Computed values

formula; case; functional; remark; stable charge across the gap of Si0.5Ge0.5 [e]
near-interface V_O–S complex for SiO2 on Si0.5Ge0.5(001) pseudomorphically strained to Si; z = 0.3 Å into Si0.5Ge0.5, with z = 0 at interface 1; r²SCAN; "one site in one model; shallow levels aren't counted"; 0.00